BiTeS (space group C2/m), electrons
functional: HSE06 + spin-orbit coupling
thermopower at 900 K for a doping level of 1e+18 cm⁻³: -142 uV/K
thermopower at 900 K for a doping level of 1e+19 cm⁻³: -147 uV/K
thermopower at 900 K for a doping level of 1e+20 cm⁻³: -164 uV/K
thermopower at 900 K for a doping level of 1e+21 cm⁻³: -42 uV/K

PdF4 (space group Fdd2), n-type carriers
functional: r2SCAN + spin-orbit coupling
remark: The undoped crystal's own electrons and holes change the coefficient by 10 μV/K or more up to 10¹⁹ per cm³ at 900 K, and the second set's often at heavier doping and lower temperature too. Those values hang on the gap, and on giving electrons and holes the same relaxation time. r2SCAN usually makes a gap too narrow. HSE06 gives these bands a gap of 2.97 eV; The electrons are so heavy that they may hop rather than move in bands, which the calculation assumes
thermopower at 900 K for a doping level of 1e+18 cm⁻³: -457 uV/K
thermopower at 900 K for a doping level of 1e+19 cm⁻³: -654 uV/K
thermopower at 900 K for a doping level of 1e+20 cm⁻³: -469 uV/K
thermopower at 900 K for a doping level of 1e+21 cm⁻³: -269 uV/K

TiAg3F7 (space group R3m), holes
functional: HSE06 + spin-orbit coupling
remark: The holes are so heavy that they may hop rather than move in bands, which the calculation assumes
thermopower at 900 K for a doping level of 1e+18 cm⁻³: 913 uV/K
thermopower at 900 K for a doping level of 1e+19 cm⁻³: 714 uV/K
thermopower at 900 K for a doping level of 1e+20 cm⁻³: 516 uV/K
thermopower at 900 K for a doping level of 1e+21 cm⁻³: 316 uV/K

ThB6 (space group Pm-3m), n-type carriers
functional: r2SCAN + spin-orbit coupling
remark: The undoped crystal's own electrons and holes change the coefficient by 10 μV/K or more up to 10²¹ per cm³ at 300 K, up to 10²¹ at 600 K and up to 10²¹ at 900 K, and the second set's often at heavier doping and lower temperature too. Those values hang on the overlap, and on giving electrons and holes the same relaxation time. r2SCAN can close a real gap
thermopower at 900 K for a doping level of 1e+18 cm⁻³: -3 uV/K
thermopower at 900 K for a doping level of 1e+19 cm⁻³: -3 uV/K
thermopower at 900 K for a doping level of 1e+20 cm⁻³: -3 uV/K
thermopower at 900 K for a doping level of 1e+21 cm⁻³: -2 uV/K

AgBS2 (space group R3c), holes
functional: HSE06 + spin-orbit coupling
thermopower at 900 K for a doping level of 1e+18 cm⁻³: 721 uV/K
thermopower at 900 K for a doping level of 1e+19 cm⁻³: 522 uV/K
thermopower at 900 K for a doping level of 1e+20 cm⁻³: 324 uV/K
thermopower at 900 K for a doping level of 1e+21 cm⁻³: 132 uV/K

Sn2RbBr5 (space group I4/mcm), holes
functional: HSE06 + spin-orbit coupling
thermopower at 900 K for a doping level of 1e+18 cm⁻³: 773 uV/K
thermopower at 900 K for a doping level of 1e+19 cm⁻³: 575 uV/K
thermopower at 900 K for a doping level of 1e+20 cm⁻³: 377 uV/K
thermopower at 900 K for a doping level of 1e+21 cm⁻³: 178 uV/K

scheelite-type VScO4 (space group I41/a), n-type carriers
functional: HSE06 + spin-orbit coupling
thermopower at 900 K for a doping level of 1e+18 cm⁻³: -870 uV/K
thermopower at 900 K for a doping level of 1e+19 cm⁻³: -672 uV/K
thermopower at 900 K for a doping level of 1e+20 cm⁻³: -474 uV/K
thermopower at 900 K for a doping level of 1e+21 cm⁻³: -275 uV/K

ordered Sr0.2Ca0.8Te (space group I4/mmm), n-type carriers
functional: HSE06 + spin-orbit coupling
thermopower at 900 K for a doping level of 1e+18 cm⁻³: -616 uV/K
thermopower at 900 K for a doping level of 1e+19 cm⁻³: -418 uV/K
thermopower at 900 K for a doping level of 1e+20 cm⁻³: -226 uV/K
thermopower at 900 K for a doping level of 1e+21 cm⁻³: -76 uV/K